Computed values

Q: What does HSE06 give for the neutral Ta vacancy in TaMn₂Si in Fm3̄m, No. 225 (32-atom cell, μ_i = μ_i(pure element)) (remark: doubtful: it includes the strain energy of another functional's geometry)?
A: The E_form is -3.2 eV.

Task: estimate the r²SCAN+SOC result for a neutral P-on-Zn antisite defect in BaZn₃P₃ in Pm3̄n, No. 223 (28-atom cell, μ_i = μ_i(pure element)).
Answer: E_form 0.6 eV